Compound & System & Functional & Remark & Result \\
\hline
the reaction cyclo[C(CHCH3)CHCHCHCH]* + O* → cyclo[C(CHCH2)CHCHCHCH]* + OH* on Mo(110) & - & r²SCAN+rVV10//rev-vdW-DF2 & not checked against measurements & ΔE of reaction with adsorbates at infinite separation 0.29 eV \\
reaction Ru(C6H6)(chd)* → Ru(cyclo[CH2CHCHCHCHCH])(C6H6)* + H* on Ru(10-15) & chd: 1,3-cyclohexadiene & RPBE//rev-vdW-DF2 & this method puts whole depositions too far uphill & ΔE of reaction with adsorbates at infinite separation -2.05 eV \\
amorphous Si2N2O with 1.7 NH2, 3.4 OH and 3.4 NH per nm² & reaction O-H* + HfCl4 → O-HfCl3* + HCl at a full inhibitor layer of (dimethylamino)trimethylsilane (bound by SiMe3(NMe2) + H* → SiC3H9* + C2H7N; 2.5 per nm²), 1.18 nm² cell & r²SCAN+rVV10 & not checked against measurements; its edge-sharing tetrahedra may be unusually reactive; one patch of a glass that a learned potential made; the slab has a lower form & reaction energy from the separated reactants to the separated products 1.03 eV \\
the reaction C2H2* → CHC* + H* on Si-terminated CoSi2(111) & - & RPBE//rev-vdW-DF2 & not checked against measurements & ΔE of reaction with adsorbates at infinite separation 0.88 eV \\
loss of one H atom from adsorbed CH$_3$CHCH to the surface, forming CH$_3$CCH* and H*, on Al-terminated CuAl$_2$(001) (θ phase) & - & RPBE//rev-vdW-DF2 & not checked against measurements & ΔE of reaction with adsorbates at infinite separation 0.59 eV \\
amorphous Al$_2$O$_3$ surface bearing 7.2 OH groups per nm² & reaction [C6H13S]* + MoCl5 → Cl* + [C6H13S]MoCl4 at a full inhibitor layer of hexanethiol (bound by HexSH + OH* → C6H13S* + H2O; 4.5 per nm²), in-plane cell area 1.11 nm² & r²SCAN+rVV10 & not checked against measurements; one patch of a glass that a learned potential made; the separated products may be too high; the slab has a lower form & reaction energy from the separated reactants to the separated products -0.26 eV \\
bare HfO$_2$($\bar{1}$11) slab of the monoclinic polymorph & reaction MoF6 → MoF5* + F* (dissociative adsorption), in-plane supercell area 1.31 nm² & ωB97M-V//r²SCAN+rVV10 & not checked against measurements; a further reaction gives a lower product & ΔE$_{rxn}$ from the separated reactants to the product -3.75 eV \\
amorphous SiO$_2$ surface bearing 4.1 OH groups per nm² & reaction [C2H3O2]* + HfCl4 → Cl* + [C2H3O2]HfCl3 at a full inhibitor layer of acetic acid (bound by AcOH + OH* → C2H3O2* + H2O; 3.4 per nm²), in-plane cell area 1.45 nm² & r²SCAN+rVV10 & not checked against measurements; one patch of a glass that a learned potential made; the separated products may be too high; the slab has a lower form & reaction energy from the separated reactants to the separated products 0.09 eV \\
amorphous SiC:H dielectric whose H atomic fraction is 42% (represented by Si$_{40}$C$_{44}$H$_{60}$) & reaction Si-Si + H2O → Si-OH + H-Si of one molecule with one Si-Si bond, at a representative 2.31 Å Si–Si bond, attacked Si coordinated by 1 H, 2 C and 1 Si, leaving Si by 2 C and 2 Si at 103°, 113° and 114° to the bond & rev-vdW-DF2 on r²SCAN+rVV10 geometries & the same calculation in r2SCAN+rVV10 missed its lab check on reaction energies; the glass is a bond-switching model & reaction energy ΔE referenced to the isolated molecule and the bare glass, negative if favorable 0.48 eV \\
CH$_3$C(ads) → CH$_3$(ads) + C(ads) on mixed-terminated (Al/Ir) IrAl(110) & - & optB88-vdW//rev-vdW-DF2 & not checked against measurements & ΔE of reaction with adsorbates at infinite separation 1.12 eV \\
hydroxylated m-ZrO$_2$($\bar{1}$11) slab carrying 4.5 bridging OH per nm² & reaction Ru(PhEt)(Et-chd) → Ru(PhEt)* + Et-chd (Ru(PhEt)(Et-chd) = (1-ethyl-1,4-cyclohexadiene)(ethylbenzene)ruthenium), in-plane cell area 1.33 nm² & r²SCAN+rVV10 & not checked against measurements; a structure isn't fully relaxed & reaction energy from the separated reactants to the adsorbed products -0.33 eV; reaction energy from the separated reactants to the separated products 0.25 eV; ΔE, separated reactants → separated products, annealed surface 0.10 eV; energy required to desorb the gaseous product 0.58 eV \\
decomposition of surface-bound CH$_3$CH$_2$O to surface-bound CH$_3$CHO and hydrogen adatom on W(110) & - & r²SCAN+rVV10//rev-vdW-DF2 & not checked against measurements & ΔE of reaction with adsorbates at infinite separation -0.48 eV \\
decomposition of surface-bound OOH to surface-bound O$_2$ and hydrogen adatom on Ir(111) & - & optB88-vdW//rev-vdW-DF2 & not checked against measurements & ΔE of reaction with adsorbates at infinite separation -0.44 eV \\
surface step CH$_3$* + O* → CH$_2$* + OH* on the (111) face of copper & - & RPBE//rev-vdW-DF2 & not checked against measurements & ΔE of reaction with adsorbates at infinite separation 0.30 eV \\
amorphous phase of TiO$_2$ & reaction Ti-O + H2O → Ti-OH + H-O of one molecule with one Ti-O bond, one scissile bond of 1.92 Å selected for a low-lying transition state, with 5 O around the target Ti and 3 Ti around the leaving O, whose other bonds are at 105° and 114° to it & PBE0-D3(BJ) on r²SCAN+rVV10 geometries & the same calculation in r2SCAN+rVV10 missed its lab check on reaction energies; a learned potential made the glass; other bonds change too; the search is unsure in glasses with a metal; the attacked bond doesn't fully break & reaction energy ΔE referenced to the isolated molecule and the bare glass, negative if favorable -0.53 eV \\
cleavage of adsorbed cyclo[CH(SiI)CHCHCHCH] into adsorbed cyclopentadienyl and adsorbed SiI on the Si-terminated NbSi$_2$(10$\bar{1}$2) surface & - & optB88-vdW//rev-vdW-DF2 & not checked against measurements; a pose with a barely broken bond is lower & ΔE of reaction with adsorbates at infinite separation -0.30 eV \\
2×1-reconstructed Si(001) with rebonded SB steps, otherwise H-terminated & reaction PH2* + H* → PH* + H2(g) (elimination from an adsorbed fragment; the group's H leaves with the other site's H) at two neighbouring rebonded atoms at a step's foot (Si-PH2 and Si-H), in-plane supercell area 4.73 nm² & HSE06-D3(BJ)//r²SCAN+rVV10 & not checked against measurements; the path's product lies well above the lowest & overall reaction energy, products separated 2.44 eV; ΔE$_{rxn}$ (adsorbed products, before desorption) 2.38 eV; energy of desorption of the gaseous product 0.06 eV \\
surface reaction CH$_3$CHNC(CH$_3$)NC(CH$_2$)CH$_3$* → CH$_3$C(CH$_2$)NC(CH$_3$)NCCH$_3$* + H* on the Ni-terminated δ-Ni$_2$Si(100) surface (axes b < a < c) & - & rev-vdW-DF2 & not checked against measurements & ΔE of reaction with adsorbates at infinite separation 0.54 eV \\
CCN_ads → C2_ads + N_ads on silicon-terminated Mo$_3$Si(110) & - & optB88-vdW//rev-vdW-DF2 & not checked against measurements & ΔE of reaction with adsorbates at infinite separation -0.05 eV \\
decomposition of adsorbed Al(CH$_3$CH(CH$_2$)CH$_3$)2(Me-amd) to adsorbed Al(CH$_3$CH(CH$_2$)CH$_3$)(Me-amd) and CH$_3$CH(CH$_2$)CH$_3$ on the (111) surface of Al$_3$Sc terminated by aluminum and scandium & Me-amd: N,N'-dimethylacetamidinate & r²SCAN+rVV10//rev-vdW-DF2 & this method puts whole depositions too far uphill & ΔE of reaction with adsorbates at infinite separation -0.40 eV \\
clean (100) surface of TiN & reaction SiMe3(NMe2) → C5H14NSi* + H* (by C-H scission, with the H going to the surface's N; SiMe3(NMe2) = (dimethylamino)trimethylsilane), in-plane cell area 1.16 nm² & rev-vdW-DF2//r²SCAN+rVV10 & not checked against measurements & reaction energy from the separated reactants to the adsorbed products 0.04 eV \\
reaction Ti(CH$_3$)$_2$Cl$_2$* + H* → Ti(CH$_3$)Cl$_2$* + CH$_4$* on Al-terminated γ-TiAl(110) & - & rev-vdW-DF2 & this method puts whole depositions too far uphill & ΔE of reaction with adsorbates at infinite separation 0.26 eV \\
reaction CH2C* → CH2* + C* on N-terminated ε-TaN(10-11) & - & optB88-vdW//rev-vdW-DF2 & not checked against measurements & ΔE of reaction with adsorbates at infinite separation 0.37 eV \\
non-crystalline sp² BN & reaction B-N + NH3 → B-NH2 + H-N of one molecule with one B-N bond, one scissile bond of 1.51 Å chosen for a low-energy transition state and product, 3 N around the attacked B, 3 B around the leaving N at 105° and 135° to the scissile bond & r²SCAN+rVV10 & this method missed its lab check on reaction energies; the glass is a bond-switching model & reaction energy ΔE referenced to the isolated molecule and the bare glass, negative if favorable -2.81 eV \\
unpassivated, adsorbate-free Si(001) surface, 2×1 & reaction Si3H8(g) → SiH(SiH3)2* + H* (dissociative adsorption) at neighbouring atoms of two dimers in one row (bare Ge and bare Ge), in-plane supercell area 2.36 nm² & rev-vdW-DF2//r²SCAN+rVV10 & not checked against measurements; a state with two lone dangling bonds may have a lower, spin-polarized form & ΔE$_{rxn}$ from the separated reactants to the product -1.47 eV \\
clean strained-Si (001) surface (2×1, −1.5% in-plane strain) & reaction Sn (second layer) + Si (top layer) → Sn (top layer) + Si (second layer) (direct exchange between the top two layers; the two bonded atoms swap places directly, with no adatom or vacancy to help), in-plane supercell area 2.29 nm² & rev-vdW-DF2//r²SCAN+rVV10 & not checked against measurements; a bare dimer is flat rather than buckled in some state & ΔE$_{rxn}$ -0.47 eV; E$_{rxn}$ to the product, at the best site located -0.81 eV \\
CH$_3$N(C)CHCN(C)CH$_3$* → CH$_3$N(C)CHC* + CH$_3$NC* on Co(0001) & - & r²SCAN+rVV10//rev-vdW-DF2 & not checked against measurements & ΔE of reaction with adsorbates at infinite separation -0.20 eV \\
reaction Ni(Cp)* + O* → Ni* + cyclo[CH(O)CHCHCHCH]* on Ni(111) & - & r²SCAN+rVV10//rev-vdW-DF2 & this method puts whole depositions too far uphill & ΔE of reaction with adsorbates at infinite separation 1.24 eV \\
elementary step SiF$_2$CH$_3$* → SiFCH$_3$* + F* over the silicon-terminated (021) facet of C49-phase TiSi$_2$ (axis convention a < c < b) & - & RPBE//rev-vdW-DF2 & not checked against measurements & ΔE of reaction with adsorbates at infinite separation 0.20 eV \\